Computed values

HSE06 hybrid DFT predicts that Cu₂MgSiTe₄ (space group No. 121) has a calculated E_gap of 1.56 eV.